[r²SCAN] BaIr2Zn3 (space group Cmcm): plasma frequency = 2.73 eV, rms Fermi velocity = 3.05 ×10⁵ m/s, resistivity times mean free path = 22.9 ×10⁻¹⁶ Ω m², lowest plasma frequency = 1.74 eV, highest plasma frequency = 3.16 eV, resistivity times mean free path along best axis = 15.9 ×10⁻¹⁶ Ω m²
[r²SCAN] Sr3Mg2Zn (space group P4/mmm): plasma frequency = 4.23 eV, rms Fermi velocity = 5.50 ×10⁵ m/s, resistivity times mean free path = 16.8 ×10⁻¹⁶ Ω m², lowest plasma frequency = 4.21 eV, highest plasma frequency = 4.24 eV, resistivity times mean free path along best axis = 16.7 ×10⁻¹⁶ Ω m²
[r²SCAN] La2Rh6As3 (lanthanum rhodium arsenide) (space group P-62m, #189): plasma frequency = 1.39 eV, rms Fermi velocity = 1.36 ×10⁵ m/s, resistivity times mean free path = 46.1 ×10⁻¹⁶ Ω m², lowest plasma frequency = 0.96 eV, highest plasma frequency = 2.00 eV, resistivity times mean free path along best axis = 25.1 ×10⁻¹⁶ Ω m²
[r²SCAN] CaY5S6 (calcium yttrium sulfide) (space group C2/m, #12): plasma frequency = 4.77 eV, rms Fermi velocity = 6.90 ×10⁵ m/s, resistivity times mean free path = 16.1 ×10⁻¹⁶ Ω m², lowest plasma frequency = 4.36 eV, highest plasma frequency = 5.19 eV, resistivity times mean free path along best axis = 14.0 ×10⁻¹⁶ Ω m²